transition-state theory on r²SCAN+rVV10 run on bare W(110), reaction Mo(NtBu)2(NMe2)2 → Mo(NtBu)(NMe2)2* + NtBu* (Mo(NtBu)2(NMe2)2 = bis(tert-butylimido)bis(dimethylamido)molybdenum) at a full inhibitor layer of aniline (bound by aniline → C6H6N* + ½ H2; 2.7 per nm²), 1.48 nm² cell, gas at 10 Pa (remark: not checked against measurements; from a constrained structure, not a true saddle; the final products' energy is unknown; with estimated vibrations) finished: lg(r_net / s⁻¹) per site, competing pathways excluded, T = 150 °C = -54.4, lg(r_net / s⁻¹) per site, competing pathways excluded, T = 250 °C = -45.3, lg(r_net / s⁻¹) per site, competing pathways excluded, T = 350 °C = -39.1
transition-state theory on HSE06-D3(BJ)//r²SCAN+rVV10 run on amorphous Si3N4 surface with 4.3 NH2 nm⁻² and 4.3 NH nm⁻², reaction N-H* + HfCl4 → N-HfCl3* + HCl at a full inhibitor layer of (3-aminopropyl)triethoxysilane (bound by APTES → SiC9H22NO3* + H*; 1.7 per nm²), less one molecule per cell,, 1.16 nm² cell, gas at 10 Pa (remark: not checked against measurements; its edge-sharing tetrahedra may be unusually reactive; one patch of a glass that a learned potential made; the separated products may be too high; the slab has a lower form; with estimated vibrations) finished: Arrhenius activation energy for desorption of the gaseous product at 250 °C = 0.68 eV, log10 of the rate coefficient for desorption of the gaseous product in s⁻¹ at 250 °C = 9.2
rev-vdW-DF2//r²SCAN+rVV10 run on monoclinic HfO2(001) (aminated, bridging NH2: 3.8 nm⁻², bridging OH: 3.8 nm⁻²), reaction N-H* + HfCl4 → N-HfCl3* + HCl at a full inhibitor layer of butanethiol (bound by BuSH + NH2* → C4H9S* + NH3; 3.8 per nm²), less one molecule per cell,, 1.06 nm² cell (remark: not checked against measurements; an unconfirmed saddle; the slab has a lower form) finished: E_TS relative to the separated reactants = 0.37 eV, barrier height measured from the adsorbed state = 2.11 eV, ΔE_TS, inhibited minus uninhibited surface, each at its best site = 0.87 eV
transition-state theory on HSE06-D3(BJ)//r²SCAN+rVV10 run on amorphous Al2O3 with 7.2 OH per nm², reaction O-H* + MoCl5 → O-MoCl4* + HCl at a full inhibitor layer of trimethoxy(phenyl)silane (bound by SiPh(OMe)3 + H* → SiC8H11O2* + CH4O; 1.8 per nm²), 1.11 nm² cell, gas at 10 Pa (remark: not checked against measurements; one patch of a glass that a learned potential made; the slab has a lower form; with estimated vibrations) finished: lg(k/s⁻¹) for the reaction starting from the adsorbed state, 400 °C = 4.7
transition-state theory on r²SCAN+rVV10 run on Cu (111), bare, reaction [C4H10Si]H* + Ru(EtCp)2 → [C4H10Si]Ru(EtCp)* + EtCpH (Ru(EtCp)2 = bis(ethylcyclopentadienyl)ruthenium) at a full inhibitor layer of butylsilane (bound by SiH3(nBu) → SiC4H11* + ½ H2; 6.1 per nm²), 1.48 nm² cell, gas at 10 Pa (remark: not checked against measurements; from a constrained structure, not a true saddle; with estimated vibrations) finished: log10 of the prefactor of the reaction from the adsorbed state in s⁻¹ at 250 °C = 13.9, lg(k/s⁻¹) for the reaction starting from the adsorbed state, 250 °C = -82.5
optB88-vdW//r²SCAN+rVV10 run on clean TiN (100) facet, reaction [C3H3N2]* + Ru(EtCp)2 → EtCp* + [C3H3N2]Ru(EtCp)* (Ru(EtCp)2 = bis(ethylcyclopentadienyl)ruthenium) at a full inhibitor layer of imidazole (bound by imidazole → C3H3N2* + ½ H2; 3.9 per nm²), less one molecule per cell,, 1.78 nm² cell (remark: not checked against measurements; a lower path may exist; from a constrained structure, not a true saddle; the constraint may raise the top) finished: E_TS relative to the separated reactants = -0.01 eV, barrier height measured from the adsorbed state = 1.59 eV
rev-vdW-DF2//r²SCAN+rVV10 run on Ru (0001), bare, reaction SiH(NMe2)3 → Si(NMe2)3* + H* (SiH(NMe2)3 = tris(dimethylamino)silane) at a full inhibitor layer of butanethiol (bound by BuSH → C4H9S* + ½ H2; 5.7 per nm²), less one molecule per cell,, 1.57 nm² cell (remark: not checked against measurements) finished: energy change of reaction from isolated reactants to adsorbed products = 1.73 eV
transition-state theory on rev-vdW-DF2//r²SCAN+rVV10 run on H-passivated Si(100)-2×1 with each dimer atom bonded to one H, reaction [C4H9O3P]H* + Ru(EtCp)2 → [C4H9O3P]Ru(EtCp)* + EtCpH (Ru(EtCp)2 = bis(ethylcyclopentadienyl)ruthenium) at a full inhibitor layer of butylphosphonic acid (bound by BuPO3H2 + H* → PC4H10O3* + H2; 5.1 per nm²), less one molecule per cell,, 1.18 nm² cell, gas at 10 Pa (remark: not checked against measurements; with estimated vibrations) finished: log10 of the rate coefficient for desorption of the gaseous product in s⁻¹ at 250 °C = 11.7
r²SCAN+rVV10 run on methylated amorphous SiO2 (a model of SiOCH), with 2.8 Si-CH3 and 1.4 OH per nm², carrying the product of O-H* + MoCp2H2 → O-MoH2(C5H5)* + CpH, reaction MoH2(C5H5)* + H2 → MoH3(C5H5)* + H* (with that H on an atom that held the fragment), 1.45 nm² cell (remark: one patch of a glass that a learned potential made; the slab may have a lower form) finished: d_TS(H–O) of the bond formed in the reaction = 1.05 Å, d_TS(Mo–H) of the bond formed in the reaction = 1.84 Å, H-H separation in the transition state, bond broken in the reaction = 1.29 Å, minimum possible magnitude of the transition state's imaginary frequency = 658 cm⁻¹
transition-state theory on rev-vdW-DF2//r²SCAN+rVV10 run on model native oxide of Mo: a-MoO3, 4.1 OH nm⁻², reaction Mo(MeCp)(CO)2(NO) → Mo(MeCp)(CO)(NO)* + CO (Mo(MeCp)(CO)2(NO) = dicarbonyl(methylcyclopentadienyl)(nitrosyl)molybdenum), 1.46 nm² cell, gas at 10 Pa (remark: this method missed its lab check on sticking probabilities; an upper limit; from a constrained structure, not a true saddle; one patch of a glass that a learned potential made; other bonds change too; with estimated vibrations) finished: lg(r_net / s⁻¹) per site, competing pathways excluded, T = 150 °C = -2.0, lg(r_net / s⁻¹) per site, competing pathways excluded, T = 250 °C = -1.3, lg(r_net / s⁻¹) per site, competing pathways excluded, T = 350 °C = -1.0, lg(r_net / s⁻¹) per site, competing pathways excluded, T = 450 °C = -1.0
r²SCAN+rVV10 run on bare c-TaN(100) (distorted), reaction Ru(EtCp)(dmpd) → Ru(EtCp)* + dmpd* (Ru(EtCp)(dmpd) = (2,4-dimethylpentadienyl)(ethylcyclopentadienyl)ruthenium), 1.54 nm² cell (remark: a structure isn't fully relaxed; an unconfirmed saddle; the ideal slab's distortion is peculiar to this cell) finished: minimum possible magnitude of the transition state's imaginary frequency = 96 cm⁻¹
transition-state theory on r²SCAN+rVV10 run on hydroxylated hexagonal La2O3(0001), with 10.0 OH per nm², reaction Hf(NMe2)4 → Hf(NMe2)3* + NMe2* (Hf(NMe2)4 = tetrakis(dimethylamido)hafnium), 1.20 nm² cell, gas at 10 Pa (remark: this method missed its lab check on sticking probabilities; a lower path may exist; includes a rearrangement of the surface; the product can fall back, so it assumes a further step that takes 1 s; the slab has a lower form; the surface has many forms, and lower ones may exist; with estimated vibrations) finished: lg(r_net / s⁻¹) per site, competing pathways excluded, T = 150 °C = -5.1, lg(r_net / s⁻¹) per site, competing pathways excluded, T = 250 °C = -6.2, lg(r_net / s⁻¹) per site, competing pathways excluded, T = 350 °C = -8.6, lg(r_net / s⁻¹) per site, competing pathways excluded, T = 450 °C = -10.3